Computed values

r²SCAN predicts that an In atom (bonded to 6 O; 3.91 Å from the defect) at an O vacancy holding one H (charge +1; as H on metal; the missing O was bonded to 3 Ga; nearest metals Ga at 1.8 Å, Ga at 1.8 Å, Ga at 2.2 Å, Ga at 3.5 Å and Ga at 3.9 Å) in a-In-Ga-O (cation ratio In:Ga = 1:5) (remark: not checked against measurements; a learned potential made the glass; without the cell's charged background, about 0.2 eV higher per unit of positive charge; with the core hole its sign may differ) has an initial-state In 1s binding-energy shift (relative to its element's mean in the defect-free film) of -0.19 eV and an initial-state In 1s binding-energy shift (relative to the same atom without the defect) of 0.12 eV.
r²SCAN gives the F_{N} defect in wurtzite gallium nitride (net spin 1 μB at charge +1 and 0 μB at charge 0) (remark: one charge is never the lowest (negative U); such values missed their lab check) an emission width at 0 K (hole capture at charge 0) of 0.42 eV.
transition-state theory on ωB97M-V//r2SCAN+rVV10 with a CCSD(T) cluster correction predicts that the reaction OH* + EtSH → SEt* + H2O (surface group's replacement) on amorphous SiO2 with 4.1 OH per nm² (1.45 nm² cell) (remark: not checked against measurements; one patch of a glass that a learned potential made) has a log10 of the rate of crossing the barrier in s⁻¹ (from the gas at 1 Torr, per free site, 100 °C) of -18.7, a log10 of the rate of crossing the barrier in s⁻¹ (from the gas at 1 Torr, per free site, 200 °C) of -14.7, a log10 of the rate of crossing the barrier in s⁻¹ (from the gas at 1 Torr, per free site, 300 °C) of -12.0, a log10 of the rate of crossing the barrier in s⁻¹ (from the gas at 1 Torr, per free site, 400 °C) of -10.2, a log10 of the rate constant of crossing the barrier in s⁻¹ (from the adsorbed state, 100 °C) of -16.1 and a log10 of the rate constant of crossing the barrier in s⁻¹ (from the adsorbed state, 200 °C) of -10.3.
r2SCAN-D4//ωB97X-D3(BJ) gives the gas-phase ion-pair formation e⁻ + HONO → NO2⁺ + H⁻ + e⁻ (parent molecule: nitrous acid) (remark: not checked against measurements) a thermochemical threshold energy at 0 K of 11.93 eV.